Calculations on Sn_{Ga}–F_{O} in β-Ga2O3 in C2/m (charge 0, on the O site with 3 Ga at 1.84 to 1.94 Å and the Ga site with 6 O at 1.94 to 2.07 Å, atom: Sn with 5 O at 2.12 to 2.37 Å and 1 F at 2.70 Å, part of the defect) with PBEsol ΔSCF on r²SCAN geometries (remark: such values missed their lab check, which had only other elements) yield a ΔEB(Sn 3d) relative to Sn_Ga (q = +1) of -1.57 eV.